Calculated properties

H penetration into Rh(100), adsorbed hydrogen at 15.5 atoms/nm² (9 per cell), the least strongly bound atom going from its preferred site ≤2.15 Å deep on to the preferred site 2.15–4.3 Å deep, co-adsorbates left on the surface, classical hopping without tunneling by BEEF-vdW + harmonic transition-state theory on rescaled rev-vdW-DF2 geometries and vibrations (remark: not checked against measurements) → log10 of the rate coefficient in 1/s at 200 °C 8.2, log10 of the rate coefficient in 1/s at 300 °C 9.0, log10 of the rate coefficient in 1/s at 400 °C 9.5
amorphous La2Si2O7, reaction La-O + H2 → La-H + H-O of one molecule with one La-O bond, at one 2.36 Å bond picked for a low transition state and for a low product, with the attacked La bonded to 7 O, and the leaving O to 3 La at angles of 109° and 110° to the bond by transition-state theory on r2SCAN+rVV10 (remark: not checked against measurements; a learned potential made the glass; the search is unsure in glasses with a metal; includes the molecule's move from another atom, where it may react more easily; the attacked bond doesn't fully break; no tunnelling or back reaction) → base-10 logarithm of the unimolecular rate constant in s⁻¹ for reaction of the pre-reactive complex at 400 °C 11.0, base-10 logarithm of the unimolecular rate constant in s⁻¹ for reaction of the pre-reactive complex at 900 °C 11.7